First-principles data

When the etch step (*Ge)Ge(OH)3 + HF(g) → *GeH + GeF(OH)3(g) (HF breaking the last Ge-Ge back bond; once the site has reacted with 2 H2O) on H-Ge(100) surface (2×1, 1 H on each dimer atom) (lateral cell size: 1.28 nm²) is calculated with r²SCAN+rVV10, the Ge-F distance at the transition state (a bond that the reaction forms) is 2.23 Å, the Ge-H distance at the transition state (a bond that the reaction forms) is 1.81 Å, the scissile F–H bond length in the transition structure is 1.36 Å, the scissile Ge–Ge bond length in the transition-state geometry is 2.84 Å and the lower bound on the imaginary frequency of the transition state is 1015 cm-1.
When the etch step *GeF2 + *O + HF(g) + H2O(g) → *GeF2-F + *O-H + H2O(g) (HF splitting its H-F bond over GeF2 and O, with H2O as the proton's relay) on fluorinated tetragonal (rutile) GeO2(110) with surface densities of 5.6 nm⁻² terminal F and 5.6 nm⁻² bridging F (Ge site with starting neighbours O 1.84, O 1.84, O 1.86, O 1.86, F 1.92, F 1.92 Å, cell area 1.07 nm²) is calculated with r²SCAN+rVV10 (remark: other bonds change too; sensitive to the slab's thickness; the saddle covers only part of the step), the Ge-F distance at the transition state (a bond that the reaction forms) is 2.21 Å, the O···H distance in the TS, shorter of the two bonds that form is 1.26 Å, the transition-state O-H distance, longer of the two bonds made is 3.08 Å, the scissile F–H bond length in the transition structure is 1.10 Å and the scissile O–H bond length in the transition structure is 0.98 Å.